Within DFT-r2SCAN, Pt3 Ru1 Sc4 [#123] is found to have a free-carrier plasma energy without interband screening of 5.92 eV, a smallest principal value of unscreened ħω_p of 5.67 eV, a lowest plasmon energy ħω_pl of 11.47 eV, a quasi-static Q_LSPR (−ε_1/ε_2) at 633 nm of 0.75, a total solar absorptance of an opaque surface of 38 % and a VLT (10 nm film) of 46 %.